According to PBEsol, Ru<sub>2</sub>BeAl (Fm-3m) has a logarithmic average phonon frequency ω<sub>log</sub> of 8.9 meV, a defect-free London length λ<sub>L</sub> of 33 nm, a superconducting coherence length in the clean limit of 44 nm, a Fermi-surface variation of the superconducting energy gap Δ of 40 % and a λ⟨ω²⟩ of 286 meV².

At the PBEsol level, PtBi<sub>2</sub> (P-3m1) shows a logarithmic average phonon frequency ω<sub>log</sub> of 4.6 meV, a defect-free London length λ<sub>L</sub> of 38 nm, a superconducting coherence length in the clean limit of 153 nm, a Fermi-surface variation of the superconducting energy gap Δ of 27 % and a λ⟨ω²⟩ of 55 meV².

At the PBEsol level, LiTc<sub>3</sub>Pd<sub>2</sub> (P-6m2) shows a logarithmic average phonon frequency ω<sub>log</sub> of 18.5 meV, a defect-free London length λ<sub>L</sub> of 46 nm, a superconducting coherence length in the clean limit of 33 nm, a Fermi-surface variation of the superconducting energy gap Δ of 72 %, a λ⟨ω²⟩ of 347 meV² and a pair-breaking current density in the absence of defects of 144 MA/cm².

At the PBEsol level, LaIrP (I4<sub>1</sub>md) shows a logarithmic average phonon frequency ω<sub>log</sub> of 12.0 meV, a defect-free London length λ<sub>L</sub> of 87 nm, a superconducting coherence length in the clean limit of 44 nm, a Fermi-surface variation of the superconducting energy gap Δ of 37 % and a λ⟨ω²⟩ of 240 meV².

At the PBEsol level, CoAl<sub>2</sub> (Fm-3m) shows a logarithmic average phonon frequency ω<sub>log</sub> of 20.1 meV, a defect-free London length λ<sub>L</sub> of 36 nm, a superconducting coherence length in the clean limit of 2845 nm, a λ⟨ω²⟩ of 222 meV² and a pair-breaking current density in the absence of defects of 3 MA/cm².

At the PBEsol level, antiperovskite Sc<sub>3</sub>InB (Pm-3m) shows a logarithmic average phonon frequency ω<sub>log</sub> of 20.9 meV, a defect-free London length λ<sub>L</sub> of 98 nm, a superconducting coherence length in the clean limit of 33 nm, a Fermi-surface variation of the superconducting energy gap Δ of 49 % and a λ⟨ω²⟩ of 637 meV².

According to PBEsol, Li<sub>2</sub>AgB<sub>2</sub> (R-3m) has a logarithmic average phonon frequency ω<sub>log</sub> of 38.0 meV, a defect-free London length λ<sub>L</sub> of 40 nm, a superconducting coherence length in the clean limit of 1228 nm, a Fermi-surface variation of the superconducting energy gap Δ of 230 % and a λ⟨ω²⟩ of 1645 meV².

According to PBEsol, 1T-CoTe<sub>2</sub> has a logarithmic average phonon frequency ω<sub>log</sub> of 11.7 meV, a defect-free London length λ<sub>L</sub> of 50 nm, a superconducting coherence length in the clean limit of 874 nm and a λ⟨ω²⟩ of 122 meV².

At the PBEsol level, LaTcRuSi2 (I-4m2) shows a logarithmic average phonon frequency ω<sub>log</sub> of 16.9 meV, a defect-free London length λ<sub>L</sub> of 67 nm, a superconducting coherence length in the clean limit of 535 nm and a λ⟨ω²⟩ of 237 meV².

At the PBEsol level, Rh<sub>4</sub>Cd<sub>3</sub>Sn (Im-3m) shows a logarithmic average phonon frequency ω<sub>log</sub> of 12.9 meV and a λ⟨ω²⟩ of 25 meV².

According to PBEsol, Ni<sub>5</sub>InP (P4/mmm) has a logarithmic average phonon frequency ω<sub>log</sub> of 18.8 meV and a λ⟨ω²⟩ of 49 meV².

At the PBEsol level, CaZn (Cmcm) shows a logarithmic average phonon frequency ω<sub>log</sub> of 11.2 meV, a defect-free London length λ<sub>L</sub> of 47 nm, a superconducting coherence length in the clean limit of 2788 nm and a λ⟨ω²⟩ of 73 meV².

According to PBEsol, TcH (P6<sub>3</sub>/mmc) has a logarithmic average phonon frequency ω<sub>log</sub> of 27.4 meV, a defect-free London length λ<sub>L</sub> of 33 nm, a superconducting coherence length in the clean limit of 1637 nm and a λ⟨ω²⟩ of 590 meV².

According to PBEsol, ZrTiN (Imma) has a logarithmic average phonon frequency ω<sub>log</sub> of 25.2 meV and a λ⟨ω²⟩ of 323 meV².

At the PBEsol level, AcOsN3 (Pm-3m) shows a logarithmic average phonon frequency ω<sub>log</sub> of 19.1 meV, a defect-free London length λ<sub>L</sub> of 42 nm, a superconducting coherence length in the clean limit of 161 nm, a Fermi-surface variation of the superconducting energy gap Δ of 31 % and a λ⟨ω²⟩ of 794 meV².

At the PBEsol level, Th<sub>2</sub>TlSb (R-3m) shows a logarithmic average phonon frequency ω<sub>log</sub> of 8.4 meV and a λ⟨ω²⟩ of 14 meV².